DFT results

r2SCAN+Gutzwiller gives cubic Co₂TiIn (space group No. 225) a mass enhancement by the Gutzwiller approximation of 1.23 and a root-mean-square local moment along one axis by the Gutzwiller approximation, on the most magnetic site of 1.45 μB. PBEsol+Gutzwiller predicts that tetragonal Hf₃V₂C₂ (space group No. 139) (bands: pbesol) has a mass enhancement by the Gutzwiller approximation of 1.10, an electronic heat capacity coefficient γ by the Gutzwiller approximation, per formula unit of 21.8 mJ/(mol K²) and a root-mean-square local moment along one axis by the Gutzwiller approximation, on the most magnetic site of 1.79 μB.